First-principles data

With rev-vdW-DF2//r²SCAN+rVV10, we obtain for the etch step *PtO + *O → PtO2(g) (the Pt is an adatom, and takes O from the terrace) on Pt(111) with 3.7 O per nm² on its terrace (1.07 nm² cell) (remark: not checked against measurements; a structure isn't fully relaxed; its electronic state is in doubt) a desorption energy of the gaseous product (from its lowest adsorbed form found) of 2.41 eV.